Computed values

Experiment gives Ni (Fm-3m) a saturation moment per atom of 0.61 μB (fcc, 0 K). We ran DFT (LDA) on fcc nickel (started as fcc) and found that its total magnetic moment per atom is 0.65 μ_B/atom.

When tetragonal La2LuFeO6 (P4/mmm) (at 5 GPa) is calculated with rVV10, the total magnetic moment per atom is 0.22 μ_B/atom.

We ran PBE+U on monoclinic K3GdF6 (P21/c) and found that its total magnetic moment per atom is 0.70 μ_B/atom.

When monoclinic HfVS4 (Pc) is calculated with DFT (r2SCAN), the total magnetic moment per atom is 0.17 μ_B/atom.

We ran DFT (PBE) on Mn2Ir2SnSi (Pmn21) and found that its total magnetic moment per atom is 1.25 μ_B/atom.

We ran PBE+U on rhombohedral K3Co2NiF9 (R-3m) and found that its total magnetic moment per atom is 0.53 μ_B/atom.

When trigonal Rb2Fe2Si2O7 (P-31m) is calculated with PBE+U, the total magnetic moment per atom is 0.61 μ_B/atom.

When triclinic Rb2Fe3Ge5O14 (P-1) is calculated with PBE+U, the total magnetic moment per atom is 0.17 μ_B/atom.

When Mn2STe (P-6m2) is calculated with DFT (PBE), the total magnetic moment per atom is 0.00 μ_B/atom.

We ran DFT (PBE) on cubic ZrNiGe (F-43m) (on the lattice of TiNiGe) and found that its total magnetic moment per atom is 0.00 μ_B/atom.

When ZrTi2NbO8 (P-1) is calculated with r2SCAN+rVV10, the total magnetic moment per atom is 0.08 μ_B/atom.

When trigonal VPtSSe3 (P3m1) is calculated with PBE+D3(BJ), the total magnetic moment per atom is 0.19 μ_B/atom.